Computed values

hydrogen-free a-SiOC containing 9 at.% carbon (Si₄₂C₁₀O₆₄ cell), reaction Si-O + CH3OH → Si-OCH3 + H-O of one molecule with one Si-O bond, min. found across such bonds | PBE0-D3(BJ) on r²SCAN+rVV10 geometries (remark: barely checked against measurements; the glass is a bond-switching model; probably about 0.2 eV too low, to judge by coupled cluster on molecules) | transition state energy ETS (referenced to the free gas and pristine glass): -0.47 eV
amorphous La₂Si₂O₇ network, reaction Si-O + CH3OH → Si-OCH3 + H-O of one molecule with one Si-O bond, min. found across such bonds | r²SCAN+rVV10 (remark: barely checked against measurements; a learned potential made the glass; probably about 0.2 eV too low, to judge by coupled cluster on molecules; the search is unsure in glasses with a metal; the molecule may have easier ways to react) | transition state energy ETS (referenced to the free gas and pristine glass): -0.08 eV
BSG (Si₃₀B₈O₇₂, B:Si = 4:15), reaction B-O + H2 → B-H + H-O of one molecule with one B-O bond, for one 1.37 Å bond taken as typical, with O (linking 1 B and 1 Si at 118°) displaced from the attacked B (3-fold coordinated by O) | r²SCAN+rVV10 (remark: barely checked against measurements; the glass is a bond-switching model; probably about 0.2 eV too low, to judge by coupled cluster on molecules; the attacked bond doesn't fully break) | transition state energy ETS (referenced to the free gas and pristine glass): 2.07 eV | Ea (from the molecule's lowest state next to the bond): 1.54 eV
amorphous Hf₂Si₂O₅N₂ network, reaction Si-O + HBr → Si-Br + H-O of one molecule with one Si-O bond, single typical site: bond length 1.67 Å, Si under attack with 2 O and 2 N neighbors, departing O with 2 Si neighbors and a bond angle of 129° | r²SCAN on r²SCAN+rVV10 geometries (remark: barely checked against measurements; a learned potential made the glass; other bonds change too; probably about 0.2 eV too low, to judge by coupled cluster on molecules; the search is unsure in glasses with a metal; the highest of 2 saddles) | transition state energy ETS (referenced to the free gas and pristine glass): 2.48 eV